DFT results

Formula & Symmetry & Functional & Calculated energy gap [eV] \\
\hline
H$_2$Cd$_2$O$_3$ & P$\bar{3}$m1 & DD-RSH-CAM & 3.57 \\